Within r2SCAN, a helium interstitial defect in CsCl-type MgRh is found to have a total magnetic moment of the cell with one extra He atom relative to the pristine cell of 0.00 μB.